Relaxed structures from a DFT study of interstitial Ta in Mg3CdTe4 (P-43m)

They can include metastable forms and reference structures, such as a clean host or a free molecule. Learned potentials proposed many of the starting structures, and made any amorphous part.

A periodic cell (Cd6Mg18TaTe24, charge -1), relaxed in r2SCAN+rVV10 with forces of up to 0.12 eV/Å left:
49
Lattice="6.4584 -6.4584 6.4584 6.4584 -6.4584 -6.4584 6.4584 12.9167 0" pbc="T T T"
Cd 12.849 6.388 -6.361
Te 11.064 -1.502 -4.952
Te 7.93 -4.698 -4.916
Te 11.182 4.75 -4.811
Te 8.13 1.688 -4.743
Mg 9.635 -6.337 -3.434
Mg 6.426 -3.239 -3.154
Mg 9.668 0.017 -3.156
Mg 12.9 3.245 -3.221
Mg 9.639 6.457 -3.247
Te 4.415 2.02 -1.851
Te 8.106 -8.025 -1.727
Te 14.447 -1.687 -1.728
Te 7.911 -1.475 -1.603
Te 17.7 1.529 -1.569
Te 11.272 1.681 -1.613
Te 8.024 4.844 -1.634
Te 11.201 8.078 -1.622
Te 11.302 -4.87 -1.507
Cd 6.127 0.344 -0.185
Mg 9.66 -9.652 -0.082
Mg 16.065 -3.253 -0.086
Mg 9.579 -3.119 -0.112
Cd 12.946 0.023 -0.064
Cd 12.898 6.445 -0.069
Mg 9.67 3.302 -0.019
Mg 9.612 9.698 -0.011
Cd 6.483 6.473 0.1
Cd 12.847 -6.437 0.3
Mg 4.299 2.122 1.075
Te 8.114 -4.861 1.504
Te 11.318 -1.651 1.505
Te 14.551 1.656 1.591
Te 11.303 4.848 1.623
Te 11.188 -8.183 1.717
Te 8.105 8.096 1.695
Te 4.784 -1.983 1.823
Te 8.461 1.689 1.845
Ta 6.079 0.4 2.621
Mg 6.283 3.285 2.995
Mg 9.649 -6.427 3.197
Mg 12.86 -3.208 3.195
Mg 12.93 3.245 3.208
Mg 9.67 6.405 3.245
Mg 6.55 -3.471 3.324
Mg 9.923 -0.109 3.336
Te 7.693 -1.248 4.525
Te 8.06 -8.048 4.832
Te 11.385 1.67 4.883

A periodic cell (Cd6Mg18TaTe24, charge -1), relaxed in r2SCAN+rVV10 with forces of up to 0.13 eV/Å left:
49
Lattice="6.4584 -6.4584 6.4584 6.4584 -6.4584 -6.4584 6.4584 12.9167 0" pbc="T T T"
Te 11.154 4.614 -5.122
Te 8.258 -4.797 -4.644
Te 7.941 1.516 -4.65
Mg 9.94 6.401 -3.441
Mg 12.729 -3.107 -3.313
Mg 9.817 -0.058 -3.273
Mg 6.515 -3.25 -3.155
Mg 12.795 3.354 -3.159
Mg 9.905 -6.398 -3.036
Te 8.229 4.768 -1.892
Te 14.381 -1.55 -1.695
Te 8.104 -8.044 -1.593
Te 4.901 -4.881 -1.61
Te 8.151 -1.618 -1.604
Te 11.168 1.709 -1.551
Te 11.403 -4.758 -1.451
Te 4.796 1.55 -1.53
Te 17.821 1.518 -1.416
Cd 7.844 7.459 -1.31
Mg 16.126 3.142 -0.052
Mg 15.651 -3.281 0.009
Cd 12.815 0.038 0
Mg 9.532 3.275 0.033
Mg 9.618 9.636 0.002
Ta 6.862 9.652 0.025
Cd 12.905 -6.6 0.115
Mg 9.651 -3.226 0.087
Cd 6.538 -0.025 0.087
Mg 3.293 3.257 0.103
Cd 12.94 6.424 0.127
Cd 1.466 -1.058 1.267
Te 4.912 4.975 1.436
Te 11.129 4.859 1.62
Te 11.227 -8.22 1.706
Te 8.102 -4.832 1.729
Te 4.891 -1.695 1.695
Te 11.21 -1.577 1.713
Te 14.525 1.586 1.65
Te 8.05 1.673 1.755
Te 7.648 7.809 1.921
Mg 12.73 3.131 3.156
Mg 9.693 -6.537 3.288
Mg 12.775 -3.249 3.286
Mg 6.393 -3.343 3.397
Mg 9.672 0.048 3.366
Mg 9.734 6.569 3.372
Te 14.041 5.096 4.56
Te 8.088 -1.682 4.885
Te 11.117 1.767 5.046

A periodic cell (Cd6Mg18TaTe24, charge -1), relaxed in r2SCAN+rVV10 with forces of up to 0.10 eV/Å left:
49
Lattice="6.4584 -6.4584 6.4584 6.4584 -6.4584 -6.4584 6.4584 12.9167 0" pbc="T T T"
Te 8.155 1.658 -4.778
Te 11.291 4.506 -4.653
Te 8.504 -4.733 -4.623
Ta 6.124 -6.03 -3.857
Mg 6.334 -3.141 -3.465
Mg 9.684 6.612 -3.445
Mg 9.727 -0.02 -3.222
Mg 13.056 3.019 -3.152
Mg 6.5 3.265 -3.228
Mg 9.97 -6.529 -3.141
Te 7.741 -7.673 -1.955
Te 10.912 -10.847 -1.86
Te 8.05 -1.659 -1.734
Te 8.165 4.913 -1.735
Te 11.438 -4.765 -1.583
Te 14.575 -1.556 -1.635
Te 11.302 1.557 -1.575
Te 4.871 1.706 -1.615
Te 4.893 -4.84 -1.523
Cd 12.627 -12.53 -0.204
Mg 9.668 -3.222 -0.088
Mg 3.169 -3.09 -0.124
Cd 6.549 0.046 -0.069
Mg 9.719 3.291 -0.084
Cd 6.496 6.463 -0.081
Mg 16.119 -3.194 -0.024
Mg 3.27 3.329 -0.026
Cd 12.991 -6.428 0.087
Cd 12.91 -0.04 0.097
Cd 6.449 -6.405 0.283
Mg 10.805 -10.762 1.067
Te 11.114 -7.93 1.506
Te 4.909 -1.62 1.49
Te 14.439 1.802 1.54
Te 8.163 8.085 1.49
Te 11.241 -1.678 1.647
Te 8.145 1.686 1.587
Te 4.901 4.875 1.616
Te 8.181 -4.738 1.711
Te 11.24 4.777 1.71
Mg 6.448 -3.175 3.185
Mg 9.692 0.027 3.206
Mg 6.527 3.274 3.205
Mg 9.701 6.53 3.189
Mg 9.716 -6.41 3.301
Mg 12.927 3.256 3.3
Te 8.081 -1.591 4.814
Te 11.256 1.643 4.83
Te 7.956 -7.899 4.851

A periodic cell (Cd6Mg18TaTe24, charge +1, net moment 2 μB), relaxed in r2SCAN+rVV10 with forces of up to 0.27 eV/Å left:
49
Lattice="6.4584 -6.4584 6.4584 6.4584 -6.4584 -6.4584 6.4584 12.9167 0" pbc="T T T"
Te 7.877 -4.843 -4.852
Te 11.304 -1.433 -4.849
Te 11.317 4.797 -4.844
Ta 10.019 -3.566 -3.576
Mg 9.804 -6.62 -3.361
Mg 9.709 6.44 -3.282
Mg 6.261 -3.211 -3.219
Mg 9.671 0.174 -3.214
Mg 12.94 3.212 -3.242
Te 8.301 -1.854 -1.878
Te 8.132 -8.085 -1.705
Te 14.564 -1.675 -1.684
Te 5.009 1.442 -1.723
Te 8.174 4.731 -1.707
Te 8.175 11.191 -1.703
Te 11.333 1.658 -1.613
Te 11.243 8.035 -1.617
Te 11.314 -4.847 -1.447
Mg 3.393 3.06 -0.166
Cd 6.697 6.525 -0.205
Cd 6.496 -6.489 -0.051
Mg 16.185 -3.222 -0.042
Cd 12.96 -0.034 -0.047
Mg 9.734 3.219 0.037
Mg 16.117 3.205 -0.049
Mg 9.698 9.645 0.039
Cd 13.151 -6.679 0.092
Mg 9.668 -3.208 0.153
Cd 5.289 1.174 1.191
Te 4.969 -1.716 1.501
Te 8.175 1.499 1.512
Te 11.226 -8.073 1.558
Te 8.053 -4.854 1.642
Te 14.543 -4.771 1.574
Te 11.316 -1.591 1.637
Te 14.569 1.601 1.595
Te 11.337 4.821 1.624
Te 8.109 8.046 1.66
Mg 6.629 3.124 3.115
Mg 9.688 -6.435 3.204
Mg 6.447 -3.249 3.227
Mg 12.881 -3.237 3.205
Mg 9.709 0.006 3.228
Mg 12.932 3.18 3.182
Mg 9.732 6.416 3.22
Te 8.196 -1.738 4.79
Te 11.314 1.613 4.823
Te 11.293 8.075 4.824
Cd 12.856 6.244 6.241

A periodic cell (Cd6Mg18TaTe24, charge -1), relaxed in r2SCAN+rVV10 with forces of up to 0.14 eV/Å left:
49
Lattice="6.4584 -6.4584 6.4584 6.4584 -6.4584 -6.4584 6.4584 12.9167 0" pbc="T T T"
Te 11.403 4.998 -4.852
Te 8.271 -5.139 -4.709
Te 11.259 -1.576 -4.705
Te 8.096 1.686 -4.72
Mg 6.517 -3.455 -3.477
Mg 12.827 3.262 -3.283
Mg 6.432 3.278 -3.152
Mg 9.73 6.314 -3.166
Mg 9.689 0.069 -3.133
Mg 9.686 -6.461 -2.717
Te 8.122 -1.818 -1.832
Te 4.841 -4.822 -1.628
Te 11.383 -4.696 -1.467
Te 14.55 -1.679 -1.541
Cd 5.393 -1.329 -1.477
Te 11.29 1.666 -1.537
Te 14.448 4.687 -1.468
Te 8.113 4.794 -1.512
Te 5.118 1.894 -1.129
Te 7.779 11.011 -1.117
Ta 3.221 -0.006 -0.439
Cd 13.01 -6.411 0.034
Cd 12.825 6.404 0.032
Mg 9.682 -3.129 0.05
Cd 12.922 -0.008 0.052
Mg 16.149 3.124 0.055
Cd 6.457 6.447 0.076
Mg 3.32 -3.295 0.165
Mg 16.229 -3.124 0.182
Mg 9.606 3.112 0.181
Mg 3.122 3.285 0.159
Te 11.312 -8.117 1.557
Te 8.058 -4.798 1.557
Te 7.97 1.451 1.604
Te 11.248 -1.575 1.743
Te 4.634 -1.321 1.738
Te 14.586 1.565 1.745
Te 11.282 4.767 1.736
Te 8.107 8.019 1.754
Mg 6.401 -2.996 2.97
Mg 6.545 3.185 3.175
Mg 9.685 -6.454 3.264
Mg 9.649 0.14 3.289
Mg 12.94 3.17 3.306
Mg 9.687 6.382 3.325
Te 4.784 -4.623 4.609
Te 8.071 -1.636 4.82
Te 11.266 1.652 4.95
Cd 7.498 -5.152 4.988

A periodic cell (Cd12Mg36TaTe48, charge +3, net moment 2 μB), relaxed in r2SCAN+rVV10:
97
Lattice="6.4584 12.9167 6.4584 6.4584 6.4584 -12.9167 -6.4584 12.9167 -6.4584" pbc="T T T"
Mg 3.004 19.224 -15.941
Te 1.513 17.606 -14.432
Mg 3.226 22.615 -12.96
Cd 6.422 12.999 -12.945
Cd 6.45 25.909 -12.866
Mg 3.229 16.085 -12.848
Cd -0.045 19.369 -12.839
Te 4.893 11.232 -11.354
Te -1.675 17.696 -11.252
Te 4.83 17.742 -11.306
Te 1.664 21.009 -11.32
Te 4.847 24.162 -11.334
Te 1.599 14.497 -11.243
Mg 3.34 12.914 -9.779
Mg 6.51 9.691 -9.708
Mg 6.477 16.131 -9.703
Mg 0.015 16.155 -9.683
Mg 3.257 19.391 -9.703
Mg 0.013 22.612 -9.715
Mg 6.452 22.586 -9.687
Mg 3.224 25.787 -9.731
Mg 6.396 29.004 -9.709
Te 1.809 11.106 -8.284
Te 4.901 8.039 -8.162
Te 8.109 11.273 -8.126
Te 4.814 14.545 -8.099
Te 1.651 17.727 -8.128
Te 8.095 17.717 -8.119
Te 4.815 21.009 -8.086
Te 1.632 24.185 -8.118
Te 8.097 24.184 -8.113
Te 4.791 27.421 -8.118
Te -1.623 14.532 -7.882
Cd 0.256 12.656 -6.742
Mg -3.424 16.362 -6.643
Mg 3.346 9.611 -6.474
Cd 6.492 12.934 -6.477
Mg 9.704 16.131 -6.506
Mg 3.219 16.155 -6.497
Cd 6.435 19.324 -6.499
Cd 0.067 19.408 -6.546
Mg 3.214 22.607 -6.47
Mg 9.674 22.579 -6.488
Cd 6.449 25.811 -6.499
Te 1.605 8.158 -4.882
Te 4.827 11.303 -4.861
Te -1.631 11.531 -4.859
Te -4.612 14.516 -4.886
Ta -1.587 14.507 -4.889
Te 1.399 14.533 -4.864
Te 8.131 14.545 -4.855
Te -1.588 17.538 -4.882
Te 11.309 17.736 -4.856
Te 8.1 20.948 -4.88
Te 4.795 17.701 -4.835
Te 1.625 20.985 -4.83
Te 4.815 24.212 -4.822
Mg 3.225 6.531 -3.308
Mg 6.477 16.124 -3.268
Mg -3.228 19.343 -3.25
Mg 9.687 19.344 -3.263
Mg 3.296 19.423 -3.254
Mg 6.433 22.522 -3.347
Mg -0.023 22.6 -3.281
Mg 0.006 9.726 -3.242
Mg 3.223 12.897 -3.247
Mg 3.208 25.815 -3.243
Mg 0.162 16.357 -3.03
Te -1.604 14.516 -1.854
Te 1.519 4.94 -1.79
Te -1.663 8.15 -1.686
Te 4.823 8.084 -1.659
Te 1.649 11.273 -1.671
Te 4.812 14.54 -1.692
Te 8.099 17.723 -1.665
Te -1.621 20.975 -1.691
Te 1.635 24.185 -1.679
Te 4.847 21.06 -1.615
Te 1.766 17.86 -1.524
Mg 3.249 9.69 -0.015
Cd 0.06 12.859 0.007
Cd 6.462 12.906 -0.041
Mg 3.289 16.104 0.022
Mg 9.68 16.123 -0.036
Cd 6.476 19.354 -0.036
Mg 3.205 22.636 -0.039
Te 1.668 8.07 1.609
Te 4.822 11.297 1.602
Te 8.11 14.534 1.621
Te 1.622 14.551 1.607
Te 4.832 17.756 1.613
Te 1.681 21.062 1.646
Mg 3.218 12.896 3.211
Mg 6.421 16.103 3.152
Mg 3.227 19.358 3.219
Te 4.832 14.544 4.805
Cd 6.432 12.859 6.373

A periodic cell (Cd12Mg36TaTe48, charge +1, net moment 2 μB), relaxed in r2SCAN+rVV10:
97
Lattice="6.4584 12.9167 6.4584 6.4584 6.4584 -12.9167 -6.4584 12.9167 -6.4584" pbc="T T T"
Mg 3.035 19.211 -15.971
Te 4.767 14.613 -14.565
Te 1.476 17.673 -14.391
Mg 3.239 22.602 -13.006
Cd 6.387 13.013 -12.903
Mg 3.202 16.13 -12.847
Cd -0.084 19.426 -12.825
Cd 6.402 25.927 -12.841
Te 4.861 11.25 -11.302
Te 4.834 17.769 -11.303
Te 1.659 21.049 -11.311
Te 8.058 21.021 -11.3
Te 4.803 24.171 -11.315
Te 1.596 14.529 -11.235
Te -1.697 17.739 -11.244
Te 8.082 27.521 -11.237
Mg 6.544 9.671 -9.732
Mg -3.258 12.934 -9.673
Mg 3.289 12.924 -9.724
Mg -0.025 16.168 -9.662
Mg 6.469 16.152 -9.7
Mg 3.238 19.404 -9.701
Mg 9.666 19.386 -9.694
Mg 6.439 22.612 -9.681
Mg 3.201 25.806 -9.706
Mg 9.662 25.84 -9.677
Mg 6.388 29.052 -9.665
Te 4.867 8.101 -8.151
Te 1.718 11.201 -8.195
Te 8.097 11.298 -8.126
Te 4.81 14.579 -8.093
Te 8.086 17.745 -8.1
Te 1.641 17.758 -8.129
Te 4.806 21.028 -8.08
Te 1.613 24.199 -8.091
Te 8.072 24.208 -8.088
Te 4.769 27.444 -8.092
Te -1.747 14.655 -8.031
Cd 0.142 12.768 -6.607
Mg -3.389 16.324 -6.636
Cd -0.009 6.481 -6.473
Mg 3.289 9.673 -6.471
Cd -6.423 12.912 -6.487
Cd 6.473 12.944 -6.478
Mg 3.202 16.182 -6.465
Mg 9.691 16.153 -6.483
Cd -0.003 19.356 -6.497
Cd 6.44 19.368 -6.472
Mg 9.675 22.606 -6.473
Cd 6.43 25.838 -6.457
Mg 3.197 22.608 -6.447
Ta -1.486 14.401 -4.995
Te 1.598 8.168 -4.856
Te -4.621 14.518 -4.874
Te -1.597 17.55 -4.873
Te 4.819 11.322 -4.842
Te 8.105 14.566 -4.834
Te 4.803 17.75 -4.821
Te 11.299 17.763 -4.846
Te 1.594 20.987 -4.83
Te 8.089 20.998 -4.846
Te 4.792 24.216 -4.811
Te -1.789 11.376 -4.734
Te 1.555 14.686 -4.741
Mg 3.194 6.535 -3.265
Mg -3.202 19.318 -3.285
Mg -0.043 22.609 -3.27
Mg 6.429 22.577 -3.284
Mg -0.049 9.744 -3.243
Mg 6.453 9.708 -3.244
Mg 3.205 12.954 -3.248
Mg 6.458 16.158 -3.242
Mg 3.249 19.423 -3.229
Mg 9.684 19.375 -3.245
Mg 0.17 16.327 -3.068
Te -1.62 14.533 -1.853
Te 1.495 4.969 -1.718
Te 1.624 11.3 -1.675
Te 4.81 14.57 -1.653
Te -1.658 20.995 -1.68
Te 1.61 24.185 -1.679
Te 4.816 8.1 -1.642
Te 8.082 17.763 -1.644
Te 4.811 21.066 -1.613
Te 1.704 17.891 -1.492
Cd -0.006 12.931 -0.052
Mg 3.208 9.718 -0.033
Cd 6.443 12.93 -0.013
Mg 3.252 16.143 0.031
Mg 9.657 16.154 -0.009
Mg 3.175 22.644 0
Te 1.664 8.091 1.627
Te 4.792 11.306 1.612
Te 8.079 14.558 1.632
Te 4.817 17.777 1.636
Mg 6.421 16.144 3.197
Te 4.827 14.553 4.827

A periodic cell (Cd12Mg36TaTe48, charge -1), relaxed in r2SCAN+rVV10:
97
Lattice="6.4584 12.9167 6.4584 6.4584 6.4584 -12.9167 -6.4584 12.9167 -6.4584" pbc="T T T"
Te 1.332 21.114 -17.601
Mg 0.039 16.152 -16.126
Te 1.686 17.792 -14.588
Te 4.846 27.562 -14.453
Te 4.724 21.11 -14.236
Mg 3.247 16.152 -12.958
Cd 0.014 19.387 -12.952
Mg 3.237 9.685 -12.89
Cd 0.026 12.905 -12.892
Cd 6.468 12.874 -12.873
Mg -3.22 16.159 -12.875
Mg 3.141 22.692 -12.672
Te 4.718 11.368 -11.252
Te 1.678 14.565 -11.315
Te 8.027 14.627 -11.274
Te -1.609 17.764 -11.282
Te 4.837 17.77 -11.328
Te 8.09 27.439 -11.281
Te 1.562 20.99 -11.191
Te 4.842 24.273 -11.187
Mg 3.224 6.468 -9.655
Mg -3.169 12.897 -9.725
Mg 0.014 16.123 -9.739
Mg 6.422 16.21 -9.671
Mg 3.247 19.361 -9.702
Mg 9.699 19.384 -9.667
Mg 6.473 22.591 -9.682
Mg 0.086 9.765 -9.581
Mg 6.206 9.778 -9.575
Mg 3.071 12.87 -9.571
Mg 9.627 13.145 -9.589
Mg 3.234 25.878 -9.602
Te 8.184 11.205 -8.166
Te -1.51 14.45 -8.218
Te 4.871 14.504 -8.139
Te 1.708 17.663 -8.126
Te 8.092 17.767 -8.066
Te 4.827 20.999 -8.103
Te 11.295 21.008 -8.073
Te 1.629 24.196 -8.065
Te 8.107 24.18 -8.093
Te 4.716 8.103 -7.984
Te 4.852 27.501 -8.047
Te 1.455 11.442 -7.912
Cd 0.008 6.455 -6.461
Mg 3.067 9.775 -6.472
Cd 6.468 12.889 -6.47
Mg -3.07 15.985 -6.519
Mg 3.313 16.089 -6.46
Cd 0.108 19.309 -6.514
Mg 3.242 22.587 -6.452
Mg 9.683 16.214 -6.383
Cd 6.476 19.425 -6.42
Cd -1.168 14.076 -5.278
Te -1.516 11.131 -4.918
Te 4.868 11.223 -4.854
Te 1.776 14.44 -4.929
Te 1.664 8.024 -4.794
Te 8.107 14.521 -4.826
Te 4.858 17.736 -4.834
Te 11.314 17.774 -4.778
Te 1.648 20.984 -4.817
Te 8.101 21.032 -4.782
Te 4.863 24.145 -4.843
Te -1.717 18.022 -4.705
Ta -2.8 15.696 -3.637
Mg -3.073 12.819 -3.375
Mg 0.084 15.985 -3.377
Mg 3.296 12.897 -3.276
Mg 0.024 3.238 -3.195
Mg -3.215 6.444 -3.229
Mg 3.228 6.4 -3.182
Mg 0.007 9.611 -3.239
Mg 6.407 9.673 -3.154
Mg 6.462 16.121 -3.233
Mg 3.228 19.319 -3.224
Mg 0.025 22.598 -3.224
Te 1.702 11.227 -1.696
Te 1.588 17.677 -1.673
Te 4.843 20.959 -1.68
Te 1.705 24.164 -1.654
Te -1.614 8.048 -1.615
Te 4.815 8.042 -1.572
Te 4.835 14.534 -1.627
Te 8.098 17.706 -1.635
Te 1.673 4.762 -1.544
Cd 0.117 12.854 -0.051
Cd 0.046 25.772 -0.058
Mg 3.245 9.679 0.028
Cd 6.466 12.931 0.029
Mg 3.233 16.15 -0.018
Cd 0.016 19.342 -0.018
Mg 3.277 22.533 -0.001
Te 1.656 14.547 1.633
Te 4.836 17.72 1.637
Te 4.834 11.281 1.659
Te 8.1 14.549 1.659

A periodic cell (Cd12Mg36TaTe48, net moment 3 μB), relaxed in r2SCAN+rVV10:
97
Lattice="6.4584 12.9167 6.4584 6.4584 6.4584 -12.9167 -6.4584 12.9167 -6.4584" pbc="T T T"
Te 1.43 21.069 -17.656
Mg 3.226 12.933 -16.112
Mg -0.002 16.156 -16.087
Te 4.81 14.581 -14.527
Te 1.587 17.785 -14.495
Te 4.837 27.522 -14.491
Te 4.774 20.908 -14.289
Mg 3.204 9.724 -12.861
Cd 0.007 12.951 -12.851
Cd 6.409 12.971 -12.852
Mg 3.212 16.173 -12.906
Cd -0.043 19.426 -12.859
Cd 6.474 25.877 -12.866
Mg 3.23 22.632 -12.771
Te 1.66 14.585 -11.251
Te 4.842 17.761 -11.275
Te 4.74 11.37 -11.236
Te 8.067 14.608 -11.236
Te -1.645 17.762 -11.235
Te 1.603 21.032 -11.206
Te 4.838 24.251 -11.223
Te 8.095 27.502 -11.234
Mg -3.199 12.944 -9.667
Mg -0.012 16.143 -9.671
Mg 3.262 19.402 -9.682
Mg 3.199 6.492 -9.641
Mg 6.256 9.747 -9.616
Mg 9.699 13.031 -9.647
Mg 6.446 16.187 -9.63
Mg 9.702 19.399 -9.643
Mg 6.461 22.63 -9.648
Mg 3.229 25.852 -9.619
Mg 0.087 9.818 -9.545
Mg 3.079 12.866 -9.546
Te 8.181 11.192 -8.163
Te -1.57 14.512 -8.103
Te 4.842 14.531 -8.1
Te 1.711 17.706 -8.113
Te 4.829 21.032 -8.069
Te 11.268 21.063 -8.06
Te 8.085 24.226 -8.06
Te 4.738 8.119 -8.002
Te 8.092 17.786 -8.049
Te 1.625 24.214 -8.044
Te 4.817 27.489 -8.041
Te 1.43 11.501 -7.87
Mg -3.163 16.136 -6.562
Cd 0.217 19.503 -6.598
Mg 3.08 9.807 -6.496
Cd 12.821 19.288 -6.535
Mg 3.223 3.26 -6.417
Cd -0.003 6.509 -6.432
Mg -3.199 9.688 -6.423
Cd 6.452 12.931 -6.44
Mg 3.271 16.117 -6.417
Mg 9.678 16.186 -6.416
Cd 6.472 19.438 -6.398
Mg 3.264 22.646 -6.424
Cd -1.193 14.139 -5.215
Te -1.57 11.252 -4.86
Te -1.66 17.985 -4.91
Te 1.65 8.101 -4.785
Te 4.846 11.265 -4.843
Te 8.114 14.536 -4.813
Te 1.683 14.556 -4.815
Te 4.851 17.754 -4.812
Te 11.27 17.759 -4.761
Te 1.681 21.041 -4.774
Te 8.084 21.065 -4.759
Te 4.847 24.206 -4.787
Ta -2.834 15.835 -3.507
Mg 3.267 12.941 -3.258
Mg 0 3.274 -3.206
Mg 3.194 6.446 -3.187
Mg -0.013 9.687 -3.226
Mg 6.432 9.724 -3.184
Mg -3.172 12.777 -3.236
Mg 6.473 16.15 -3.216
Mg 0.068 16.16 -3.231
Mg 3.266 19.363 -3.193
Mg 0.008 22.627 -3.204
Te 1.71 11.247 -1.661
Te 1.583 4.856 -1.563
Te 4.814 8.096 -1.607
Te 4.838 14.56 -1.618
Te 8.079 17.748 -1.604
Te 1.618 17.779 -1.595
Te 4.831 21.031 -1.636
Te 1.66 24.204 -1.616
Cd 6.468 12.962 0.044
Mg 3.257 16.18 -0.005
Mg 3.254 9.688 0.054
Cd 0.225 12.782 0.119
Te 4.832 11.309 1.672
Te 1.678 14.6 1.675
Te 8.093 14.582 1.681
Te 4.819 17.77 1.655

A periodic cell (Cd12Mg36TaTe48, charge +2, net moment 3 μB), relaxed in r2SCAN+rVV10:
97
Lattice="6.4584 12.9167 6.4584 6.4584 6.4584 -12.9167 -6.4584 12.9167 -6.4584" pbc="T T T"
Mg 3.048 19.225 -15.982
Te 1.513 17.648 -14.437
Mg 3.228 22.612 -12.975
Cd 6.4 12.999 -12.926
Mg 3.215 16.115 -12.86
Cd 6.441 25.91 -12.87
Cd -0.056 19.387 -12.839
Te 4.863 11.249 -11.324
Te 1.599 14.521 -11.25
Te 4.835 17.761 -11.313
Te 1.657 21.029 -11.313
Te 4.833 24.172 -11.331
Te -1.682 17.712 -11.248
Mg 6.506 9.684 -9.71
Mg 3.3 12.923 -9.747
Mg 6.468 16.147 -9.706
Mg -0.002 16.156 -9.67
Mg 3.253 19.402 -9.708
Mg 9.669 19.375 -9.703
Mg 6.446 22.6 -9.688
Mg 3.222 25.795 -9.721
Mg 6.403 29.031 -9.698
Te 1.742 11.174 -8.222
Te 4.871 8.062 -8.147
Te 8.092 11.283 -8.117
Te 4.81 14.564 -8.1
Te 1.651 17.742 -8.133
Te 8.089 17.735 -8.112
Te 4.812 21.022 -8.083
Te 1.625 24.194 -8.108
Te 8.088 24.197 -8.106
Te 4.789 27.437 -8.112
Te -1.657 14.565 -7.951
Cd 0.183 12.737 -6.655
Mg -3.398 16.329 -6.629
Mg 3.306 9.645 -6.478
Cd 6.476 12.947 -6.47
Mg 9.7 16.147 -6.496
Mg 3.206 16.16 -6.485
Cd 6.435 19.346 -6.484
Cd 0.031 19.372 -6.52
Mg 3.206 22.613 -6.457
Mg 9.671 22.593 -6.479
Cd 6.444 25.828 -6.485
Te 1.604 8.151 -4.873
Te 4.822 11.306 -4.853
Te -4.65 14.533 -4.863
Ta -1.598 14.515 -4.885
Te -1.61 17.576 -4.866
Te 11.305 17.752 -4.855
Te 8.092 20.974 -4.861
Te -1.665 11.451 -4.829
Te 1.479 14.567 -4.828
Te 8.121 14.558 -4.842
Te 4.796 17.72 -4.832
Te 1.61 20.987 -4.836
Te 4.808 24.22 -4.821
Mg 3.206 6.523 -3.286
Mg 6.466 16.137 -3.259
Mg -3.227 19.333 -3.253
Mg 9.683 19.356 -3.256
Mg -0.034 22.601 -3.279
Mg 6.433 22.557 -3.311
Mg -0.01 9.727 -3.245
Mg 6.459 9.699 -3.249
Mg 3.215 12.909 -3.247
Mg 3.27 19.42 -3.246
Mg 3.207 25.829 -3.225
Mg 0.156 16.32 -3.075
Te -1.621 14.536 -1.825
Te 1.511 4.942 -1.749
Te -1.673 8.15 -1.673
Te 4.82 8.085 -1.651
Te 1.642 11.274 -1.667
Te 4.809 14.551 -1.678
Te 8.09 17.736 -1.656
Te -1.639 20.987 -1.683
Te 1.623 24.181 -1.677
Te 4.833 21.055 -1.621
Te 1.73 17.858 -1.533
Cd 0.009 25.809 -0.057
Mg 3.236 9.691 -0.013
Cd 0.033 12.896 -0.033
Cd 6.457 12.924 -0.03
Mg 3.266 16.124 0.014
Mg 9.672 16.134 -0.025
Cd 6.463 19.369 -0.031
Mg 3.203 22.638 -0.027
Te 1.657 8.077 1.621
Te 4.81 11.304 1.607
Te 8.098 14.546 1.63
Te 1.611 14.558 1.607
Te 4.824 17.761 1.615
Te 1.661 21.06 1.651
Mg 6.419 16.124 3.175
Mg 3.22 19.367 3.221
Te 4.826 14.55 4.816
